Computed values

Within DFT (PBEsol), HfNb5C4 (space group C2/m) is found to have a ΔHf of -0.63 eV/atom.